Simulation summary

r²SCAN+rVV10 predicts that Ca+Hf co-substituted rocksalt GaN (cation-site fractions: 12.5% Ca, 12.5% Hf) (zero pressure, one Ga36Ca6Hf6N48 SQS) has a mean Bader charge of Ga of 1.64 e, a mean Bader charge of Hf of 2.42 e, a mean Bader charge of Ca of 1.46 e and a mean Bader charge of N of -1.72 e. r²SCAN+rVV10 predicts that Sr and Sn co-doped wurtzite GaN (25% and 25% of cation sites, respectively) (zero pressure, one Ga24Sr12Sn12N48 SQS) has a mean Bader charge of Ga of 1.61 e, a mean Bader charge of Sr of 1.45 e, a mean Bader charge of Sn of 1.94 e and a mean Bader charge of N of -1.66 e. r²SCAN+rVV10 predicts that GaN in the sodium chloride structure with Be occupying 8.33% of the cation positions and O occupying 8.33% of the anion positions (zero pressure, one Ga44Be4N44O4 SQS) has a mean Bader charge of Ga of 1.77 e, a mean Bader charge of Be of 1.73 e, a mean Bader charge of N of -1.81 e and a mean Bader charge of O of -1.38 e. r²SCAN+rVV10 predicts that wurtzite GaN alloyed with La at 33.3% of the cation sites ((0001)-oriented film at -2% biaxial strain, single Ga32La16N48 special quasirandom structure) has a mean Bader charge of Ga of 1.59 e, a mean Bader charge of La of 1.82 e and a mean Bader charge of N of -1.67 e. r²SCAN+rVV10 gives layered hexagonal phase of GaN with an yttrium cation fraction of 33.3%, constrained to stay flat (wz (0001) in-plane lattice, ε∥ = +1%, 1 SQS, Ga32Y16N48) a mean Bader charge of Ga of 1.62 e, a mean Bader charge of Y of 1.98 e and a mean Bader charge of N of -1.74 e. r²SCAN+rVV10 gives wurtzite GaN alloyed with Lu at 8.33% of the cation sites ((0001)-oriented film at -3% biaxial strain, single Ga44Lu4N48 special quasirandom structure) a mean Bader charge of Ga of 1.66 e, a mean Bader charge of Lu of 1.93 e and a mean Bader charge of N of -1.69 e. r²SCAN+rVV10 predicts that wurtzite GaN alloyed with Sc at 20.8% of the cation sites (zero pressure, one Ga38Sc10N48 SQS) has a mean Bader charge of Ga of 1.65 e, a mean Bader charge of Sc of 1.90 e and a mean Bader charge of N of -1.70 e. r²SCAN+rVV10 predicts that wurtzite Ga0.75Sc0.25N alloyed with La at 8.33% of the cation sites (zero pressure, one Ga32Sc12La4N48 SQS) has a mean Bader charge of Ga of 1.63 e, a mean Bader charge of La of 1.83 e, a mean Bader charge of Sc of 1.89 e and a mean Bader charge of N of -1.71 e. r²SCAN+rVV10 gives layered hexagonal phase of GaN with a boron cation fraction of 8.33%, constrained to stay flat (wz (0001) in-plane lattice, ε∥ = +1%, 1 SQS, Ga44B4N48) a mean Bader charge of Ga of 1.69 e, a mean Bader charge of B of 2.28 e and a mean Bader charge of N of -1.74 e. r²SCAN+rVV10 predicts that Ca+Hf co-substituted rocksalt GaN (cation-site fractions: 25% Ca, 25% Hf) (zero pressure, one Ga24Ca12Hf12N48 SQS) has a mean Bader charge of Ga of 1.61 e, a mean Bader charge of Hf of 2.41 e, a mean Bader charge of Ca of 1.44 e and a mean Bader charge of N of -1.77 e. r²SCAN+rVV10 gives Sc-doped wurtzite GaN with Sc on 25% of cation sites, confined to alternate (0001) planes (fully relaxed Ga36Sc12N48 supercell) a mean Bader charge of Ga of 1.65 e, a mean Bader charge of Sc of 1.88 e and a mean Bader charge of N of -1.71 e. r²SCAN+rVV10 gives wurtzite GaN alloyed with Sc at 41.7% of the cation sites ((0001)-oriented film at -1% biaxial strain, single Ga28Sc20N48 special quasirandom structure) a mean Bader charge of Ga of 1.64 e, a mean Bader charge of Sc of 1.88 e and a mean Bader charge of N of -1.74 e. r²SCAN+rVV10 gives P42/nmc tetragonal ZrO2, Ga on 6.25% of cation sites, compensating O vacancies on 1.56% of O sites (lattice-matched to the polar phase's (001) plane under +1% biaxial strain, own minimum-energy orientation, cation disorder from a single Zr30Ga2O63 SQS) (remark: the tetragonal cell is distorted, and is tetragonal only on average) a mean Bader charge of Ga of 1.99 e, a mean Bader charge of Zr of 2.69 e and a mean Bader charge of O of -1.34 e. r²SCAN+rVV10 predicts that wurtzite GaN alloyed with In at 8.33% of the cation sites (zero pressure, one Ga44In4N48 SQS) has a mean Bader charge of Ga of 1.66 e, a mean Bader charge of In of 1.58 e and a mean Bader charge of N of -1.66 e. r²SCAN+rVV10 predicts that zinc-blende GaN with charge-compensating vacancies on 4.17% of the cation sublattice and 4.17% of the N sublattice (fully relaxed Ga46N46 supercell) has a mean Bader charge of Ga of 1.64 e and a mean Bader charge of N of -1.64 e. r²SCAN+rVV10 predicts that wurtzite GaN with 12.5% Ca on the cation sublattice compensated by V_N on 4.17% of N sites (zero pressure, one Ga42Ca6N46 SQS) has a mean Bader charge of Ga of 1.63 e, a mean Bader charge of Ca of 1.43 e and a mean Bader charge of N of -1.68 e. r²SCAN+rVV10 predicts that Ca and Hf co-doped wurtzite GaN (16.7% and 16.7% of cation sites, respectively) ((0001)-oriented film at +2% biaxial strain, single Ga32Ca8Hf8N48 special quasirandom structure) has a mean Bader charge of Ga of 1.62 e, a mean Bader charge of Ca of 1.46 e, a mean Bader charge of Hf of 2.32 e and a mean Bader charge of N of -1.71 e. r²SCAN+rVV10 predicts that Mg and Ge co-doped wurtzite GaN (16.7% and 16.7% of cation sites, respectively) (zero pressure, one Ga32Mg8Ge8N48 SQS) has a mean Bader charge of Ga of 1.66 e, a mean Bader charge of Mg of 1.70 e, a mean Bader charge of Ge of 2.06 e and a mean Bader charge of N of -1.73 e. r²SCAN+rVV10 gives wurtzite GaN alloyed with Lu at 16.7% of the cation sites (zero pressure, one Ga40Lu8N48 SQS) a mean Bader charge of Ga of 1.65 e, a mean Bader charge of Lu of 1.96 e and a mean Bader charge of N of -1.70 e. r²SCAN+rVV10 predicts that wurtzite GaN alloyed with Sc at 25% of the cation sites (zero pressure, one Ga36Sc12N48 SQS) has a mean Bader charge of Ga of 1.65 e, a mean Bader charge of Sc of 1.90 e and a mean Bader charge of N of -1.71 e. r²SCAN+rVV10 predicts that Li and Nb co-doped wurtzite GaN (8.33% and 8.33% of cation sites, respectively) (zero pressure, one Ga40Li4Nb4N48 SQS) has a mean Bader charge of Ga of 1.66 e, a mean Bader charge of Li of 0.88 e, a mean Bader charge of Nb of 2.37 e and a mean Bader charge of N of -1.65 e. r²SCAN+rVV10 gives wurtzite GaN alloyed with In at 16.7% of the cation sites ((0001)-oriented film at +1% biaxial strain, single Ga40In8N48 special quasirandom structure) a mean Bader charge of Ga of 1.66 e, a mean Bader charge of In of 1.57 e and a mean Bader charge of N of -1.64 e. r²SCAN+rVV10 predicts that polar orthorhombic (Pca21) HfO2 with Ga on 12.5% of the cation sites and Nb on 12.5% of the cation sites (stress-free, one quasi-random Hf24Ga4Nb4O64 cell) has a mean Bader charge of Ga of 2.02 e, a mean Bader charge of Hf of 2.73 e, a mean Bader charge of Nb of 2.88 e and a mean Bader charge of O of -1.33 e. r²SCAN+rVV10 predicts that beryllium-doped cubic rocksalt GaN (6.25% of cation sites) with a compensating nitrogen deficiency of 2.08% of the N sites (zero pressure, one Ga45Be3N47 SQS) has a mean Bader charge of Ga of 1.75 e, a mean Bader charge of Be of 1.73 e and a mean Bader charge of N of -1.78 e. r²SCAN+rVV10 predicts that wurtzite GaN with Y on 33.3% of the cation sites (stress-free, one quasi-random Ga32Y16N48 cell) has a mean Bader charge of Ga of 1.61 e, a mean Bader charge of Y of 1.98 e and a mean Bader charge of N of -1.73 e. r²SCAN+rVV10 gives Be and Zr co-doped wurtzite GaN (8.33% and 8.33% of cation sites, respectively) (zero pressure, one Ga40Be4Zr4N48 SQS) a mean Bader charge of Ga of 1.65 e, a mean Bader charge of Be of 1.73 e, a mean Bader charge of Zr of 2.29 e and a mean Bader charge of N of -1.71 e. r²SCAN+rVV10 predicts that Mg-Zr codoped zincblende GaN with 4.17% and 4.17% of the cations replaced, respectively (zero pressure, one Ga44Mg2Zr2N48 SQS) has a mean Bader charge of Ga of 1.65 e, a mean Bader charge of Zr of 2.29 e, a mean Bader charge of Mg of 1.69 e and a mean Bader charge of N of -1.68 e. r²SCAN+rVV10 gives layered hexagonal phase of GaN with a boron cation fraction of 20.8%, constrained to stay flat (zero pressure, one Ga38B10N48 SQS) a mean Bader charge of Ga of 1.67 e, a mean Bader charge of B of 2.27 e and a mean Bader charge of N of -1.80 e. r²SCAN+rVV10 predicts that zinc-doped cubic rocksalt GaN (18.8% of cation sites) with a compensating nitrogen deficiency of 6.25% of the N sites (zero pressure, one Ga39Zn9N45 SQS) has a mean Bader charge of Ga of 1.71 e, a mean Bader charge of Zn of 1.17 e and a mean Bader charge of N of -1.71 e. r²SCAN+rVV10 gives titanium-doped wurtzite GaN (18.8% of the cation sites) with 6.25% compensating cation vacancies (zero pressure, one Ga36Ti9N48 SQS) a mean Bader charge of Ga of 1.67 e, a mean Bader charge of Ti of 2.03 e and a mean Bader charge of N of -1.64 e. r²SCAN+rVV10 gives Pca2₁ Hf0.5Zr0.5O2 with 6.25% Ga on cation sites, compensated by vacancies on 1.56% of O sites (lattice-matched to the polar phase's (111) plane under +3% biaxial strain, own minimum-energy orientation, cation disorder from a single Hf15Zr15Ga2O63 SQS) (remark: the best-oriented polar phase is strongly distorted) a mean Bader charge of Ga of 2.00 e, a mean Bader charge of Hf of 2.73 e, a mean Bader charge of Zr of 2.68 e and a mean Bader charge of O of -1.35 e. r²SCAN+rVV10 gives P42/nmc tetragonal Hf0.5Zr0.5O2, Ga on 12.5% of cation sites, compensating O vacancies on 3.12% of O sites (lattice-matched to the polar phase's (111) plane under +2% biaxial strain, own minimum-energy orientation, cation disorder from a single Hf14Zr14Ga4O62 SQS) (remark: the tetragonal cell is distorted, and is tetragonal only on average) a mean Bader charge of Ga of 1.98 e, a mean Bader charge of Hf of 2.73 e, a mean Bader charge of Zr of 2.69 e and a mean Bader charge of O of -1.35 e.